Simulation summary

According to DFT-r2SCAN, an In atom (bonded to 5 O; 3.72 Å from the defect) at an O vacancy holding one H (charge -1; as H on metal; the missing O was bonded to 2 In and 1 Ga; nearest metals Ga at 1.6 Å, In at 1.7 Å, In at 2.4 Å, Zn at 3.3 Å and Zn at 3.7 Å) in amorphous In-Ga-Zn oxide (In:Ga:Zn = 5:1:6) (remark: such values missed their lab check, which had only other elements; a learned potential made the glass; it may ionize in a larger cell; metals trap two of the electrons, and in HSE06 such forms are almost never as stable as charge +1; the sign means little, as η is near 1) has an indium-115 quadrupolar coupling C_Q of 403 MHz and an asymmetry parameter of the nuclear quadrupole interaction of 0.90.

According to DD-PBE0 on HSE06 geometries, a missing oxygen atom neighboring a silicon-on-hafnium substitution (v<sub>O</sub>–Si<sub>Hf</sub>) in HfO<sub>2</sub> in Pca2<sub>1</sub>, No. 29 (charge -1, spin 1/2, on the O site with 3 Hf at a mean 2.10 Å, about C1 symmetry, nucleus: O with 1 Si at 1.75 Å and 2 Hf at 2.08 to 2.24 Å, 1.75 Å from the atom with the most spin) (remark: the electron may be partly the host's own) has an a<sub>iso</sub>(¹⁷O) of -16.2 MHz, an anisotropic ¹⁷O hyperfine coupling constant b (A∥ = a + 2b) of -5.55 MHz and a Voronoi spin population of the atom of 0.037 electrons.

At the DFT-HSE06 level, a missing O atom near the Si(001) interface with nitrided SiO<sub>2</sub> (0.1 Å into a-SiO<sub>2</sub> from interface 1, 2 Si neighbors (E<sub>F</sub> = E<sub>VBM</sub> of Si, μ set by O<sub>2</sub> molecules)) (remark: one site in one model; not checked against measurements) shows a formation energy for a defect charge of 0 of 4.94 eV.

According to RPBE at r2SCAN's lattice, a phosphorus-on-silicon substitution neighboring a magnesium-on-silicon substitution (P<sub>Si</sub>–Mg<sub>Si</sub>) in 4H-CSi (4H polytype, charge -1, C1 symmetry, local vibrational mode: the highest of 2, mostly of atoms other than the defect's P) (remark: may lie within the host's longitudinal optical band) has a harmonic wavenumber ν̃ of 959 cm^-1.